Simulation summary

Formula	System	Method	Remark	A_iso(⁵⁹Co) [MHz]	Anisotropic ⁵⁹Co hyperfine parameter b (A∥ = a + 2b) [MHz]
zinc-blende Si0.5Ge0.5	silicon-site cobalt, an ordered alloy, charge -2, spin 3/2, about Td symmetry, nucleus: Co with 4 Ge at 2.36 Å, part of the defect and with the most spin	hybrid DFT (HSE06)	transition-metal guests' couplings missed their lab check; the orbital term is left out, and may be large	-62.2	0.00
alpha-aluminium oxide	aluminum-site cobalt, charge -2, spin 1, about C3 symmetry, nucleus: Co with 6 O at 2.04 to 2.18 Å, part of the defect and with the most spin	r2SCAN on HSE06 geometries	transition-metal guests' couplings missed their lab check; the orbital term is left out, and may be large; in a test radical the isotropic part was over 25% off the all-electron value	-163	-3.03
sinoite (disilicon dinitride oxide)	silicon-site cobalt, charge 0, spin 5/2, about C1 symmetry, nucleus: Co with 1 O at 1.78 Å and 3 N at 1.81 to 1.84 Å, part of the defect and with the most spin	hybrid DFT (HSE06)	transition-metal guests' couplings missed their lab check; the orbital term is left out, and may be large	-132	-6.19
c-boron nitride	boron-site cobalt, charge -1, spin 3/2, about Td symmetry, nucleus: Co with 4 N at 1.82 Å, part of the defect and with the most spin	hybrid DFT (HSE06)	transition-metal guests' couplings missed their lab check; the orbital term is left out, and may be large	-94.6	0.00
baddeleyite (zirconium oxide)	zirconium-site cobalt, charge +1, spin 2, about C1 symmetry, nucleus: Co with 6 O at 1.73 to 2.19 Å, part of the defect and with the most spin	PBEsol on HSE06 geometries	transition-metal guests' couplings missed their lab check; a lower, rearranged state exists; the ground state is unsure; another electronic state than HSE06's; the orbital term is left out, and may be large	-70.2	4.59